Q: What does r²SCAN give for tetragonal ScSn2 (I4_1/amd)?
A: The electron phonon coupling lambda is 0.52, the three lowest branches share of lambda is 12 %, the superconducting temperature is 1.1 K, the superconducting temperature anisotropic is 1.3 K, the superconducting temperature by McMillan's formula is 1.3 K and the superconducting temperature by Allen and Dynes formula is 1.3 K.